Simulation summary

According to HSE06, SrSF [C2/m] has an avg. NN distance at the Sr site (4 neighbors) of 2.497 Å.